First-principles data

Ba8Ca3 [C2/m, monoclinic] / DFT-r2SCAN / C46: -1.4 GPa